Calculations on intermetallic Mg8Pd2Pt [C2/m] with r2SCAN meta-GGA yield a formation energy from the elements of -0.49 eV/atom.